Calculated properties

complexation equilibrium [Ga(C2H4NO2)2(H2O)2]⁺ + C2H4NO2⁻ ⇄ [Ga(C2H4NO2)3] + 2 H2O in water, ligand, in any protonation state: glycinate; ωB97M-V/SMD//B3LYP-D4 with 12 explicit outer waters (remark: this method missed its lab check; the method's mean absolute error on like measurements is 2.5 log units); log K for binding at 25 °C 9.1; ΔG° of reaction at 25 °C -51.9 kJ/mol
H-terminated Si(110) (one H per top-layer Si atom), O atom (in CH3O2; bonded to H and C) of reacted HCOOH (turned into CH3O2 (with H from the slab, on Si)), surface concentration Γ = 0.80 nm⁻²; r2SCAN on r2SCAN+rVV10 geometries (remark: other products may be lower); Bader charge on O in the ground state -1.22 e; final-state Bader charge of O, including the core-hole charge -0.72 e; gain in QTAIM electron population of the adsorbate due to the core hole (exaggerates the charge transfer) 0.14
gas-phase protolysis Ru(acac)2(CO)2 + CH3CH(CH3)OH → Ru(CH3CH(CH3)O)(acac)(CO)2 + Hacac, Hacac: acetylacetone (enol), acac: acetylacetonate; ωB97X-D3(BJ); R_Ru–O (reacting bond in reactant 1) 2.05 angstrom; first-reactant Mayer bond order for the Ru–O bond that undergoes reaction 0.96; net charge on the Ru atom in reactant 1 by Hirshfeld partitioning 0.45 e; r(H-O) for the reacting bond of reactant 2 0.96 angstrom; Mayer bond order in reactant 2 of the H–O bond involved in the reaction 0.98
amorphous InGaZnO4 generated with a cooling rate of 3 K/ps, O atom (bonded to 3 In and 1 Zn; 3.86 Å from the defect) at interstitial H (charge +1; as a hydroxyl; nearest metals Ga at 2.4 Å, Zn at 2.5 Å, In at 2.6 Å, In at 3.1 Å and Zn at 3.1 Å); r2SCAN (remark: not checked against measurements; a learned potential made the glass; without the cell's charged background, about 0.2 eV higher per unit of positive charge; with the core hole its sign may differ); initial-state ΔBE(O 1s) vs. the O mean in the defect-free film -0.24 eV; O 1s BE shift (initial state only, same atom, defective minus pristine) 0.18 eV
3C-SiC, nitrogen at an interstitial site (N_i), charge state +1, 2 unpaired electrons, free-carrier scattering neglected; PBEsol (partly with r2SCAN force constants) + T-matrix and Boltzmann transport (remark: the same calculation in r2SCAN missed its lab check on dopants that give free carriers; the defect's scattering is probably a little low; leaves out scattering by the defect's spin or reorientation; may not be converged in the phonon mesh; from a small supercell, whose images affect the defect strongly); lattice contribution to the thermal conductivity at 300 K with 1 × 10¹⁷ defects per cm³ 481 W m-1 K-1; lattice thermal conductivity κL (300 K, 1e18 defects/cm³) 467 W m-1 K-1; κL at 300 K with 1 × 10¹⁹ defects/cm³ 386 W m-1 K-1; lattice thermal conductivity at 300 K for a defect concentration of 1 × 10²⁰ cm⁻³ 217 W m-1 K-1; lattice thermal conductivity at 300 K for a defect concentration of 1 × 10²¹ cm⁻³ 89.2 W m-1 K-1
amorphous In-Ga-Zn oxide (In:Ga:Zn = 1:3:6), Ga atom (bonded to 4 O; 3.59 Å from the defect) at an O vacancy with one H 3.7 Å away (charge -1; as H on metal; the missing O was bonded to 1 Ga and 3 Zn; the metals nearest to the vacant site are Ga at 1.3 Å, Ga at 1.7 Å, Zn at 2.3 Å, Zn at 3.3 Å and Zn at 3.4 Å); HSE06 on r2SCAN geometries (remark: such values missed their lab check; a learned potential made the glass; metals trap two of the electrons, and in HSE06 such forms are almost never as stable as charge +1); ⁷¹Ga C_Q 9.1 MHz
hydroxylated monoclinic HfO2(-111), with 2.3 terminal OH and 2.3 bridging OH per nm², band of the bend of OH bonded to two Hf (the higher in wavenumber of 2 such; 2 modes per cell) at the reacting site before the step O-H* + MoF6 → O-MoF5* + HF, 1.3 nm² cell; r2SCAN+rVV10 (remark: such values missed their lab check in r2SCAN+rVV10; other bonds also changed, which the equation doesn't show); lower end of the band's harmonic frequency range 1079 cm^-1; highest harmonic frequency in the band 1088 cm^-1
near-interfacial O vacancy in the am-Al2O3/SnO(001) heterostructure, at a depth of 4.9 Å in amorphous Al2O3 from interface 2, 3-fold coordinated by Al; HSE06+D3(BJ) (remark: one site in one model; a lower structure may be missing; this method missed its lab check); effective correlation energy U_eff at charge state +1 -1.14 eV